[G0W0@ωB97X-D3(BJ)//ωB97X-D3(BJ)] gaseous W(NtBu)2(NMe2), name: bis(tert-butylimido)(dimethylamido)tungsten (remark: not checked against measurements): binding energy of occupied level 1, counted from the highest, with levels of like energy grouped = 7.3 eV, binding energy of occupied level 2, counted from the highest, with levels of like energy grouped = 8.6 eV, binding energy of occupied level 3, counted from the highest, with levels of like energy grouped = 8.7 eV, binding energy of occupied level 4, counted from the highest, with levels of like energy grouped = 9.6 eV, binding energy of occupied level 5, counted from the highest, with levels of like energy grouped = 9.8 eV, binding energy of occupied level 6, counted from the highest, with levels of like energy grouped = 11.8 eV
[G0W0@ωB97X-D3(BJ)//ωB97X-D3(BJ)] gaseous SiHFClI, name: chlorofluoroiodosilane: binding energy of occupied level 1, counted from the highest, with levels of like energy grouped = 10.6 eV, binding energy of occupied level 2, counted from the highest, with levels of like energy grouped = 12.0 eV, binding energy of occupied level 3, counted from the highest, with levels of like energy grouped = 12.8 eV, binding energy of occupied level 4, counted from the highest, with levels of like energy grouped = 13.4 eV, binding energy of occupied level 5, counted from the highest, with levels of like energy grouped = 14.1 eV, binding energy of occupied level 6, counted from the highest, with levels of like energy grouped = 16.3 eV